Calculated properties

Within LDA, Ti3NbSi2 in Cmmm is found to have a DOS near E_F (about ±0.4 eV) of 0.662 states/eV per atom.